Simulation summary

Q: What does HSE06 hybrid DFT give for ZnIn2MnO6 (space group R3, #146)?
A: The calculated widest gap near the Fermi level is 3.501 eV, the calculated gap between filled and empty levels is 3.501 eV and the largest spin moment on one atom is 2.788 μB.